Computed values

| Crystal | Space group | Case | Functional | Theoretical E_gap [eV] | experimental value |
|---|---|---|---|---|---|
| Ag3CuAl2 | - | (110) film, ≈9-Å-thick layer, indices in the ordered crystal's lattice basis | DFT (r2SCAN) | 0.00 | - |
| La2GaN3 | C2/c | (001) surface, 17.8 Å slab | DFT-PBEsol | 1.60 | - |
| PtAu3In2 | C2/m | - | DFT (r2SCAN) | 0.00 | - |
| Ag2TeS2Se | Cmc2_1 | - | MS1 | 1.56 | - |
| K2MnI5 | I4mm | - | HISS | 0.55 | - |
| SnGeSe2 | P2_1/c | - | HISS | 1.47 | - |
| Zr2TiSi2 | P4/mbm | (100) surface, 10.2 Å slab | DFT (r2SCAN) | 0.00 | - |
| Ni2Sn3 | - | (0001) film, thickness ~11 Å, Co replacing the outermost Ni atoms | hybrid DFT (HSE06) | 0.00 | - |
| SrLa4Ag5 | P4/mmm | (110) surface, 8.0 Å slab | hybrid DFT (HSE06) | 0.00 | - |
| PtAu3 | - | (110) film, about 8 Å thick ({100} on the underlying cubic axes) | hybrid DFT (HSE06) | 0.00 | - |
| PdCu3Ga3 | P6_3/m | (0001) surface, 6.3 Å slab | DFT-PBEsol | 0.00 | - |
| BiAlO3 | - | (001) film, about 10 Å thick (on the ordered crystal's own axes), with Y for the outermost Bi | DFT (LDA) | 2.94 | - |
| cubic zirconium trialuminide | - | (111) surface, 7.1 Å slab | TASK | 0.00 | bulk ZrAl3 (tetragonal, I4/mmm): band gap 0 eV (a metal, no gap) |
| MgScCu2 | - | (10-10) film, ~11 Å thick, indexed on the ordered crystal's axes, outermost Cu replaced by Ag | hybrid DFT (HSE06) | 0.00 | - |
| Ni6SnTe2 | I4mm | (100) surface, 5.6 Å slab | r2SCAN+SOC | 0.00 | - |
| HfAu5Zn4 | P4/mmm | - | DFT (r2SCAN) | 0.00 | - |